Compound  Symmetry  Case  Functional  ΔHf [eV per atom]  observed
triclinic MnO(OH)·H2O  P1  -  r2SCAN+U  -1.31  Mn(OH)3 (phase not stated): formation enthalpy -221 kcal/mol (298 K)
orthorhombic Fe3La2Si4  Cmcm  non-spin-polarized  r2SCAN meta-GGA  -0.47  -